formula & system & method & remark & core-level As 3d5/2 binding-energy shift (relative to the substrate's own line) [eV] \\
\hline
clean GaAs(110) surface & surface As atom (bonded to 2 Ga, and to O of the adsorbate; 0.1 Å above the adsorbate-free surface's top heavy atom) beside reacted H2O2 (split into H2O (on Ga) and O (on As and Ga)), areal coverage of 0.74 per square nanometer & PBEsol ΔSCF on r2SCAN+rVV10 geometries & its lab check passed, but had no case like this; other products may be lower & 0.48 \\